Simulation summary

Pd2P (Cmc2_1), Te-on-P substitution (Te_P) (9-fold site), Te doping level: 12.5% by DFT (PBEsol) => lattice parameter along the a axis 3.290 Å, b 16.73 Å, lattice constant c 6.437 Å, mean dopant–neighbour distance over the 9 closest atoms 2.694 Å, per-atom volume change ΔV/V0 3.913 %
BS2 (P2_1/c), C-on-B substitution (C_B) (site 2 of 2), 1 out of 8 by r²SCAN+D3(BJ) => energy of substitution 3.26 eV